Simulation summary

r2SCAN+rVV10 gives tetragonal Rb₃Na₂I₃Cl₂ (space group I4/mmm, #139) a computed band-gap energy of 4.2 eV.

r2SCAN+rVV10 gives S (space group P3221) a rigidity modulus of 11.0 GPa, a tensile modulus of 27.6 GPa, a lateral contraction ratio ν of 0.25, a calculated density of 2.24 g/cc, a hydrostatic bulk modulus of 12.9 GPa and a universal elastic anisotropy (AU) of 7.4. In experiments on S (Fddd), the Young's modulus is 19.5 GPa and the bulk modulus is 7.8 GPa (298 K). In experiments on S (amorphous, glassy), the shear modulus is 2.1 GPa (273 K) and the Poisson's ratio is 0.379 (273 K). In experiments on S (octahedral (orthorhombic), Fddd), the density is 2.07 g/cm³ (273 K).

r2SCAN meta-GGA gives Ca2AgF6 (space group P-1) a spontaneous magnetization of 0.095 T.

r2SCAN meta-GGA gives Mg3MnS4 (space group P-43m) a convex hull distance ΔE_hull of 34 meV atom⁻¹, a cohesive energy Ec of 4.03 eV/atom and a calculated density of 2.36 g/cc.

r2SCAN+rVV10 gives monoclinic Pb₂MgBr₆ (space group C2/m, #12) an intralayer electron effective mass of 0.52 m0, an electron DOS mass mde of 0.79 m0, a conduction band effective density of states Nc at 300 K of 1.8e+19 cm⁻³, a spacing of the two lowest CBs of 0.55 eV, a hole effective mass of 0.99 m0 and an in-plane hole effective mass m*h,∥ of 0.95 m0.

r2SCAN meta-GGA gives CaZr2Rh3 (space group P4/mmm) a main component Vzz of the EFG tensor at Ca of -2.43 ×10²¹ V/m², a ηQ(Ca) of 0.00, a Ca quadrupolar coupling constant CQ (absolute value) of 2.40 MHz, a highest Ca NQR frequency of 0.513 MHz, a main component Vzz of the EFG tensor at Zr of 0.72 ×10²¹ V/m² and a ηQ(Zr) of 0.00.

r2SCAN+rVV10 shifted to the HSE06 gap gives monoclinic CsCaAsS₄ (space group P2₁/m, #11) a refractive index n for 589 nm light polarised at 38° to the c axis of 2.14, a refractive index at 589 nm for light polarized along b of 2.19 and a 589 nm refractive index along an indicatrix axis inclined at 19° to a of 2.22.

r2SCAN meta-GGA predicts that Ti3TaCo2 (space group P4/mmm) has a site-projected magnetic moment of Co of 1.39 Bohr magnetons.

r2SCAN+U predicts that triclinic CuSbO₃F (space group P1̄, #2) has a magnetic moment of 0.0 μB per atom.

r2SCAN+rVV10 gives monoclinic Hg₂Tl₆SeS₂ (space group C2/m, #12) a V/N of 31 A^3/atom.

r2SCAN meta-GGA predicts that K3TaO4 (space group Fmm2) has a VB1–VB2 splitting of 0.02 eV.

r2SCAN meta-GGA gives monoclinic NaAu(NO₃)₄ (space group P2₁/c, #14) an E_f of -0.4 eV/atom.

r2SCAN meta-GGA predicts that orthorhombic Au₂Zn₃ (space group Cmcm, #63) has an E_f of -0.2 eV/atom.

r2SCAN meta-GGA gives tetragonal Sr₂Mg₃AgSn₄ (space group P4̄m2, #115) a calculated density of 5.05 g/cc.

r2SCAN meta-GGA gives tetragonal Sc₆Sn₂CN (space group P4/mmm, #123) a bulk modulus B of 112 GPa.

r2SCAN meta-GGA predicts that monoclinic Y₄NiAl (space group P2₁/m, #11) has an yttrium 4d occupation number per atom of 2.1, a centroid of the occupied Y 4d PDOS (EF = 0) of -1.43 eV, a nickel 3d occupation number per atom of 8.9, a centroid of the occupied Ni 3d PDOS (EF = 0) of -1.96 eV, an aluminum 3p occupation number per atom of 2.5 and a centroid of the occupied Al 3p PDOS (EF = 0) of -1.55 eV.